First-principles data

compound; symmetry; system; functional; result
Ta3Ti2VC6; P-1; Sn_Ta center (site 2 of 2), on 1 of 6 sublattice sites; DFT-PBEsol; substitution energy E_sub 6.24 eV
Ta4NbC5; -; (001) thin film, thickness: approx. 9 Å; DFT-PBEsol; vacuum work function 3.58 eV
TiTaNi2Al2Si2; Pmm2; -; DFT (LDA); theoretical energy band gap 0.00 eV
Pt6AuIn; P4/mmm; neutral Pt-on-In antisite, 32-atom cell, from the pure elements; DFT-PBEsol; formation enthalpy 1.27 eV